Computed values

HSE06+D3(BJ) predicts that BiIn2SbSe4Te2 [Cm] has a theoretical band gap of 0.37 eV.
LDA gives Zn2OCl2 [P-3m1] a theoretical band gap of 1.83 eV.
PBEsol predicts that CuPtTi4 [Cmmm] (remark: doubtful: it relaxed to a cell whose proportions differ from the given one's by over 8%) has a theoretical band gap of 0.00 eV.
PBEsol predicts that Sr2GeSiN4 [I-4] (at the lattice parameters of Ca2GeSiN4) has a theoretical band gap of 3.69 eV.
LDA gives Na2Rb3I5 [Immm] a theoretical band gap of 3.05 eV.
HISS predicts that L12 ZrAl3 [Pm-3m] (at 12 GPa) has a theoretical band gap of 0.00 eV. Experimentally, ZrAl3 (tetragonal, I4/mmm) at ambient pressure has a band gap of 0 eV (a metal, no gap).
HSE06 gives Bi2Mg2Ca [P-3m1] (0.5 GPa) a theoretical band gap of 1.13 eV.
r²SCAN predicts that GaIn3S2Se4 [P1] has a theoretical band gap of 1.32 eV.